With DFT-PBE, we obtain for gallium vanadium carbide (GaVC2) (space group P3m1) (-1% biaxial strain in the (0001) plane) (remark: doubtful: the average over energy may be far from the value at the Fermi level itself, and can even change the other way) a density of states within about 0.4 eV of the Fermi level of 0.349 states/eV per atom.
With TPSS, we obtain for calcium manganese rhenium oxide (Ca3MnReO7) (space group I4mm) a density of states within about 0.4 eV of the Fermi level of 0.237 states/eV per atom, a spin polarisation near the Fermi level of 18.67 % and a largest spin moment on one atom of 2.855 μB.
Calculations on Hg5 Mn1 Se2 Te4 (space group Cm) with DFT (LDA) yield a density of states within about 0.4 eV of the Fermi level of 0.082 states/eV per atom, a spin polarisation near the Fermi level of 15.73 % and a largest spin moment on one atom of 4.013 μB.
Calculations on Pb3Ge13 (space group P3m1) (+1.5% shear strain between [1-100] and [0001]) with DFT-PBE yield a density of states within about 0.4 eV of the Fermi level of 0.182 states/eV per atom, an energy relative to the unstrained cell of 0.433 meV/atom and a shear stress of 0.338 GPa.
Calculations on Mn3Co6Ga2Si (space group I4/mmm) with DFT-PBEsol yield a density of states within about 0.4 eV of the Fermi level of 0.493 states/eV per atom, a spin polarisation near the Fermi level of 67.71 % and a largest spin moment on one atom of 2.800 μB.
Calculations on Hf3 Se8 Te2 V2 (space group P3m1) (+0.75% uniaxial strain along [1-100]) with DFT (LDA) yield a density of states within about 0.4 eV of the Fermi level of 0.495 states/eV per atom, a spin polarisation near the Fermi level of 55.32 % and a largest spin moment on one atom of 1.413 μB.
With DFT (LDA), we obtain for hafnium zirconium niobium oxide (Hf2ZrNbO8) (space group P-4m2) (-1.2% biaxial strain in the (001) plane) (remark: doubtful: the average over energy may be far from the value at the Fermi level itself, and can even change the other way) a density of states within about 0.4 eV of the Fermi level of 0.266 states/eV per atom.
With WC, we obtain for alpha-pentatantalum trisilicide (space group I4/mcm) a density of states within about 0.4 eV of the Fermi level of 0.361 states/eV per atom.
With DFT-PBEsol, we obtain for iron cobalt nickel silicide (FeCo2NiSi8) (space group P4/mmm) (at 4 GPa) a density of states within about 0.4 eV of the Fermi level of 0.369 states/eV per atom.
Calculations on rhenium molybdenum sulfide (ReMo3S8) (space group P-6m2) with DFT (LDA) yield a density of states within about 0.4 eV of the Fermi level of 0.257 states/eV per atom and a largest spin moment on one atom of 0.001 μB.
Calculations on zirconium tantalum titanium selenide (Zr2Ta2TiSe10) (space group P3m1) with RPBE yield a density of states within about 0.4 eV of the Fermi level of 0.366 states/eV per atom.
With GFN1-xTB (tight binding), we obtain for Nb1 S5 Se3 W3 (space group Pm) a density of states within about 0.4 eV of the Fermi level of 0.364 states/eV per atom.
With DFT-PBE, we obtain for intermetallic Au4Cu2Pd3Sn3 (space group P3m1) a density of states within about 0.4 eV of the Fermi level of 0.531 states/eV per atom.
With DFT-PBEsol, we obtain for sodium molybdenum oxide (NaMo2O4) (space group I41/amd) (remark: doubtful: the average over energy may be far from the value at the Fermi level itself, and can even change the other way) a density of states within about 0.4 eV of the Fermi level of 0.501 states/eV per atom.
With DFT-PBEsol, we obtain for tungsten triselenide (space group P6/mmm) a density of states within about 0.4 eV of the Fermi level of 0.749 states/eV per atom.
With DFT (r2SCAN), we obtain for chromite (FeCr2O4) a density of states within about 0.4 eV of the Fermi level of 0.387 states/eV per atom, a spin polarisation near the Fermi level of 99.42 % and a largest spin moment on one atom of 3.261 μB.